At the rev-vdW-DF2 level, the band of the O-H stretch of weakly hydrogen-bonded OH bonded to Si (the higher in wavenumber of 2 such; 3 modes per cell) at the reacting site before the step O-H* + SiPh(OMe)3 → O-SiPh(OMe)2* + MeOH on α-cristobalite SiO2(101) with 4.9 single silanols per nm² (1.6 nm² cell) shows a ⟨d⟩ of the stretching bonds of 0.976 Å.